crystal	symmetry	system	theory	remark	result
AlCoNi2	P3m1	at a pressure of 2.5 GPa	optB88-vdW	-	density of states N(E) averaged over approximately E_F ± 0.2 eV 1.104 states/eV per atom; average Fermi velocity 2.253 10⁵ m/s; spin polarization near the Fermi level -41.14 %; maximum atom-resolved spin moment 1.154 μ_B
Ge2Si2TaTi	C2	-	vdW-DF-cx	-	density of states N(E) averaged over approximately E_F ± 0.2 eV 0.299 states/eV per atom
AgCuNi4Sn2	R-3m	-0.8% biaxial strain parallel to (0001)	PBE	-	density of states N(E) averaged over approximately E_F ± 0.2 eV 0.547 states/eV per atom; E(ε) − E(0) 1.487 meV per atom; mean in-plane stress (negative in compression) -2.179 GPa
B2 RuZr	Pm-3m	-	RPBE	-	density of states N(E) averaged over approximately E_F ± 0.2 eV 0.322 states/eV per atom; average Fermi velocity 6.376 10⁵ m/s
ZrTi4N5	C2/m	-2% uniaxial strain along [010]	PBEsol	-	density of states N(E) averaged over approximately E_F ± 0.2 eV 0.394 states/eV per atom; E(ε) − E(0) 5.494 meV per atom; axial stress under uniaxial loading (tensile positive) -9.030 GPa
Al3Ni2	R-3m	under uniaxial strain of -1% in the [0001] direction	PBE	-	density of states N(E) averaged over approximately E_F ± 0.2 eV 0.619 states/eV per atom; E(ε) − E(0) 0.652 meV per atom; axial stress under uniaxial loading (tensile positive) -1.803 GPa
CGe4Si5	R3m	under uniaxial strain of +2% in the [0001] direction	MS2	-	density of states N(E) averaged over approximately E_F ± 0.2 eV 0.040 states/eV per atom
purple gold (Al2Au)	-	under uniaxial strain of +1.6% in the [001] direction	PBE	-	density of states N(E) averaged over approximately E_F ± 0.2 eV 0.308 states/eV per atom; average Fermi velocity 10.79 10⁵ m/s; E(ε) − E(0) 0.802 meV per atom; axial stress under uniaxial loading (tensile positive) 0.936 GPa
Ga2Pt3Zn3	Pmm2	-	r²SCAN+rVV10	-	density of states N(E) averaged over approximately E_F ± 0.2 eV 0.304 states/eV per atom
TiMoS2Se2	P3m1	-	LDA	doubtful	density of states N(E) averaged over approximately E_F ± 0.2 eV 0.226 states/eV per atom
FePd2PtNi4	P4mm	-	PBEsol	-	density of states N(E) averaged over approximately E_F ± 0.2 eV 1.243 states/eV per atom; spin polarization near the Fermi level -59.83 %; maximum atom-resolved spin moment 2.970 μ_B
CuRe	P4/mmm	fixed TaCu cell	PBE	-	density of states N(E) averaged over approximately E_F ± 0.2 eV 0.819 states/eV per atom; average Fermi velocity 4.423 10⁵ m/s
CaHfPt2	Amm2	-	LDA	-	density of states N(E) averaged over approximately E_F ± 0.2 eV 0.506 states/eV per atom; average Fermi velocity 4.602 10⁵ m/s
ordered Nb0.25Ta0.75P	Pm	under uniaxial strain of -2.4% in the [100] direction	PBE	-	density of states N(E) averaged over approximately E_F ± 0.2 eV 0.356 states/eV per atom; E(ε) − E(0) 4.803 meV per atom; axial stress under uniaxial loading (tensile positive) -4.150 GPa
CoRhRu2	P2/m	-	rVV10	-	density of states N(E) averaged over approximately E_F ± 0.2 eV 1.313 states/eV per atom; average Fermi velocity 4.089 10⁵ m/s
Ge5Sn	I-4m2	-0.75% uniaxial strain along [001]	PBE	-	density of states N(E) averaged over approximately E_F ± 0.2 eV 0.058 states/eV per atom; E(ε) − E(0) 0.320 meV per atom; axial stress under uniaxial loading (tensile positive) -0.523 GPa
B8FeMn	P2/m	-	WC	-	density of states N(E) averaged over approximately E_F ± 0.2 eV 0.196 states/eV per atom; spin polarization near the Fermi level -8.60 %; maximum atom-resolved spin moment 0.557 μ_B
Al6TiW	C2/m	under uniaxial strain of +3% in the [010] direction	r²SCAN	-	density of states N(E) averaged over approximately E_F ± 0.2 eV 0.239 states/eV per atom; E(ε) − E(0) 8.241 meV per atom; axial stress under uniaxial loading (tensile positive) 5.842 GPa
TaMnGe4	C2/m	+2.4% uniaxial strain along [010], other dimensions held	PBEsol	-	density of states N(E) averaged over approximately E_F ± 0.2 eV 0.403 states/eV per atom; spin polarization near the Fermi level 10.92 %; maximum atom-resolved spin moment 1.556 μ_B; E(ε) − E(0) 5.480 meV per atom; axial stress under uniaxial loading (tensile positive) 5.068 GPa
AgF6PdRb2	I4/mmm	-3% [001] uniaxial strain, lateral dimensions fixed	PW91	-	density of states N(E) averaged over approximately E_F ± 0.2 eV 0.392 states/eV per atom; E(ε) − E(0) 4.093 meV per atom; axial stress under uniaxial loading (tensile positive) -2.894 GPa
Ta2VC3	P-3m1	-	optB88-vdW	-	density of states N(E) averaged over approximately E_F ± 0.2 eV 0.411 states/eV per atom
S4SnZr	Cmmm	-	LDA	-	density of states N(E) averaged over approximately E_F ± 0.2 eV 0.112 states/eV per atom
Ga4Ni3Pt	R3	+1% biaxial strain parallel to (0001)	PBE	-	density of states N(E) averaged over approximately E_F ± 0.2 eV 0.333 states/eV per atom; E(ε) − E(0) 1.435 meV per atom; mean in-plane stress (negative in compression) 1.894 GPa
B2NP	R-3m	-	r²SCAN	-	density of states N(E) averaged over approximately E_F ± 0.2 eV 0.230 states/eV per atom; average Fermi velocity 10.78 10⁵ m/s